{"formula": "anti-CdCl2-type cesium oxide(11-20) surface", "case": "8.2 Å thin film", "experimental value": "Cs2O (R-3m): electron affinity 0.6 eV (n-type)", "xc": "SCAN", "conduction band minimum below the vacuum level [eV]": 1.02}
{"formula": "ordered In0.5Al0.5Sb", "sg": "P-4m2, no. 115", "case": "neutral indium on the aluminum site, calculated in a cell of 32 atoms", "xc": "DFT-PBEsol", "avg. 1NN radial relaxation around the defect (+ outward, − inward) [Å]": 0.121, "maximum host-atom displacement Δr_max [Å]": 0.121}